Q: What does HSE06 give for Al2Ge2O7 (Fdd2)?
A: The electron Fermi-surface complexity factor calculated with the HSE06 hybrid functional is 1, the HSE06 electron effective mass along the lightest direction is 0.37 m_e, the HSE06 electron effective mass along the heaviest direction is 0.42 m_e, the minimum vertical separation between the two lowest conduction bands near the CBM (HSE06) is 1.88 eV, the assured Fermi surface complexity factor for electrons from HSE06 is 1 and the assured HSE06 electron DOS effective mass is 0.39 m_e.

Q: What does r2SCAN+rVV10 give for the (212) surface of BaHgSe2 (Pnma)?
A: The surface energy σ is 0.53 J/m2.

Q: What does r²SCAN give for Ti2Si3S (Cmcm)?
A: The volume per atom is 14.6 Å³/atom.

Task: estimate the HSE06 result for As4S29 (P1).
Answer: theoretical smallest direct band-gap energy Eg,dir 3.08 eV

Task: estimate the r²SCAN result for TaGa2Si (I4/mmm).
Answer: volume per atom 15.3 Å³/atom

Q: What does r²SCAN give for GaOs4NbHf2 (P4/mmm)?
A: The enthalpy of formation is -0.50 eV atom⁻¹.

Q: What does r2SCAN+rVV10 give for Bi6Pt6RuNa4 (Im-3m)?
A: The volume per atom is 20.5 Å³/atom.

Q: What does r²SCAN give for Pb4AuPt3 (P-3m1)?
A: The volume per atom is 23.2 Å³/atom.

Task: estimate the r²SCAN result for SnAl4MgNa6O12 (C2).
Answer: enthalpy of formation -2.56 eV atom⁻¹

Q: What does r²SCAN give for LuTh2SiC (Cmcm)?
A: The incompressibility is 88 GPa.

Task: estimate the r²SCAN result for the Pd3NaSi2(011) surface (Imma).
Answer: surface energy σ 1.18 J/m2

Q: What does r²SCAN give for AlRuFeV (F-43m)?
A: The crystallographic density Dx is 7.89 g/cm³, the energy relative to the most stable decomposition products is 30 meV per atom and the atomisation energy per atom is 5.28 eV atom⁻¹.